Simulation summary

Task: estimate the harmonic transition-state theory on optB88-vdW//rev-vdW-DF2 result for the reaction RuO3* → RuO2* + O* on Ru(0001) precovered with 7.9 CO per nm² (1.02 nm² cell) (remark: the same calculation in rev-vdW-DF2 missed its lab check on clean surfaces' barriers).
Answer: log10 k<sub>fwd</sub> (s⁻¹) at 200 °C 13.0, log10 k<sub>fwd</sub> (s⁻¹) at 300 °C 13.1, log10 k<sub>fwd</sub> (s⁻¹) at 400 °C 13.1 and base-10 logarithm of the per-site reverse rate constant in s⁻¹ at 300 °C and unit coverages 5.6